Computed values

* CoPdGe2 in Pmn21, (100) surface, 10.2 Å film: DFT (PBE) (remark: doubtful: it includes the strain energy of another functional's geometry) surface energy 1.37 J/m2